Simulation summary

compound & space group & system & functional & remark & result & experimental value \\
\hline
TaRhPtPd & I$\bar{4}$m2 & - & optPBE-vdW & - & density of electronic states g(E) within roughly 0.2 eV on either side of the Fermi level 0.618 states/eV per atom; average band velocity magnitude at E$_F$ 3.789 10⁵ m/s & - \\
Y$_4$GeO$_8$ & C2/m & - & MACE-MPA-0 (machine-learned potential) & without LO-TO splitting & highest Γ-point phonon frequency 718 cm⁻¹ & - \\
VGeO$_4$ & I$\bar{4}$ & - & PET-OMat-S (machine-learned potential) & without LO-TO splitting & highest Γ-point phonon frequency 871 cm⁻¹ & - \\
NbMo & Cmmm & - & PET-OMAD-S (machine-learned potential) & - & VRH shear modulus G 58.84 GPa; Hill-averaged Young's modulus 160.9 GPa; energy per atom referenced to the CsCl-type structure 46.89 meV per atom; Poisson's ratio (Voigt–Reuss–Hill average) 0.367; aggregate compressional wave velocity V$_P$ 5.404 km s⁻¹; polycrystalline transverse sound velocity 2.474 km s⁻¹ & - \\
scheelite-type barium tungstate & I4$_1$/a & - & r2SCAN meta-GGA & - & calculated density 6.332 g/cm³; average nearest-neighbor distance 1.944 Å; cell length a 5.644 Å; unit-cell edge length c 12.68 Å; average distance from Ba to its 8 nearest neighbors 2.768 Å & density 6.35 g/cm³ (tetragonal), a = 5.64, c = 12.689 Å (tetragonal) \\
niobium & Im$\bar{3}$m & uniaxially strained by +1.5% along [001], zero transverse strain & MEAM (force field) & - & ΔE vs. the undeformed cell 3.015 meV per atom; uniaxial normal stress (compression negative) 3.533 GPa & - \\
TaNb & Cmmm & - & DFT (PBEsol) & - & average volume per atom 17.6 Å3/atom & - \\
PbPtO4 & Cmmm & - & DFT (PBEsol) & - & average volume per atom 12.5 Å3/atom & - \\